Simulation summary

Crystal  Case  Theory  Average Cu–N(amine) bond length [angstrom]  Average copper–alcohol OH bond length [angstrom]  Average Cu–O distance to the coordinated water molecules [angstrom]  nHB donated to outer-shell waters  Number of hydrogen bonds accepted from outer-sphere water molecules
aqueous [Cu(C6H15NO3)(H2O)]²⁺  trigonal bipyramidal, doublet, ligand bound by 3 alcohol OH and 1 amine N, protonated at coordinated alcohol O ×3; ligand, in any protonation state: triethanolamine  B3LYP-D4/C-PCM with 12 explicit outer waters  2.030  2.097  1.956  5  3